WMoAl10 in P312 / r²SCAN (remark: doubtful: it includes the strain energy of another functional's geometry) / formation enthalpy: -0.23 eV/atom
TiBr4 in C2/c / PBE+D3(BJ) / formation enthalpy: -1.40 eV/atom; vs lab value: TiBr4 (Pa-3): formation enthalpy = -616.7 kJ/mol, or -1.278 eV/atom (298 K)
MnP-type cobalt arsenide / MACE-MPA-0 (machine-learned potential) / formation enthalpy: -0.30 eV/atom; vs lab value: formation enthalpy = -13.6 kcal/mol, or -0.295 eV/atom (CoP type, 298 K)
RbNaO2 in Pmmn / WC (remark: doubtful: it includes the strain energy of another functional's geometry) / formation enthalpy: -1.00 eV/atom
Pb4Sn2S4TeSe in Amm2 / PBE / formation enthalpy: -0.45 eV/atom
copper diphosphide in P2_1/c / MACE-MPA-0 (machine-learned potential) / formation enthalpy: -0.12 eV/atom; vs lab value: formation enthalpy = -121 kJ/mol (298 K)
SnPbSi2Ge4 in Cm / RPBE / formation enthalpy: 0.13 eV/atom
MoFeP in Pnma / PBEsol / formation enthalpy: -0.73 eV/atom
SnGe3F8 in C2 / PBE / formation enthalpy: -2.14 eV/atom
tetragonal strontium dicarbide / PBEsol (remark: doubtful: it includes the strain energy of another functional's geometry) / formation enthalpy: 0.10 eV/atom; vs lab value: formation enthalpy = -84.5 kJ/mol, or -0.292 eV/atom (tetragonal, 298 K)
In3AlGa2N6 in Cm / PET-OMat-S (machine-learned potential) / formation enthalpy: -0.35 eV/atom
Ga2TeSe in P3m1, two-dimensional structure, 1 layer / MACE-MPA-0+D3(BJ) (machine-learned potential) / formation enthalpy: -0.37 eV/atom
zinc zirconate in C2/m / PBE / formation enthalpy: -2.56 eV/atom
LiMgVO4 in Cmcm / PBE / formation enthalpy: -2.55 eV/atom
Al3InSb2Bi2 in Fmm2 / MACE-MPA-0 (machine-learned potential) (remark: doubtful: it includes the strain energy of another functional's geometry) / formation enthalpy: 0.08 eV/atom
Ge2BiSbTe5 in R3m / rev-vdW-DF2 / formation enthalpy: -0.12 eV/atom
Zr6C2PN in R3 / PBEsol (remark: doubtful: it includes the strain energy of another functional's geometry) / formation enthalpy: -0.99 eV/atom
GeCSi2O8 in P3 / PBE / formation enthalpy: -1.98 eV/atom
Y3BiO4Se2 in Amm2 / PBE (remark: doubtful: it includes the strain energy of another functional's geometry) / formation enthalpy: -2.54 eV/atom
Ga4SbP3 in P-43m / LDA / formation enthalpy: -0.28 eV/atom
SnGeO4 in I4_1md / PBEsol / formation enthalpy: -1.72 eV/atom
ZnHfO3 in R3c / MACE-MPA-0 (machine-learned potential) (remark: doubtful) / formation enthalpy: -2.80 eV/atom
MgZnCl4 in C2/m, two-dimensional structure, 1 layer / LDA (remark: doubtful: it includes the strain energy of another functional's geometry) / formation enthalpy: -1.66 eV/atom
TaMoC2 in P-6m2 / SevenNet-l3i5 (machine-learned potential) / formation enthalpy: -0.14 eV/atom